formula & symmetry & case & functional & remark & interstitial hydrogen binding energy [eV] & relaxation volume Ω$_{rel}$ of an interstitial hydrogen atom [Å3] & M$_{tot}$(host cell + one H atom) − M$_{tot}$(host cell) [μB] \\
\hline
Ir$_{6}$In$_{2}$Sn$_{3}$B$_{2}$ & #189 & H interstitial defect & LDA & - & 0.03 & 4.2 & 0.00 \\
ZrCo$_{2}$SiC & #63 & H interstitial defect & r2SCAN & - & -0.74 & 2.1 & 0.00 \\
NiGaGe & F-43m & interstitial H & r2SCAN & - & -0.99 & 4.7 & 0.00 \\
Y2Zr3Pt3 & Cmcm & interstitial H & r2SCAN & - & 1.02 & 1.0 & 0.00 \\
Dy$_{5}$Pd$_{2}$Al & #140 & H interstitial defect & r2SCAN & 4f moments left out & 1.22 & 0.2 & -1.4 \\
thulium(III) carbodiimide & #12 & H interstitial defect & r2SCAN & 4f moments left out & -1.79 & 0.9 & 0.00 \\
FeBe4Al & F-43m & interstitial H & r2SCAN & - & -0.63 & 1.3 & 0.75 \\
GdNiIn & #189 & H interstitial defect & r2SCAN & - & 0.80 & 1.8 & -0.29 \\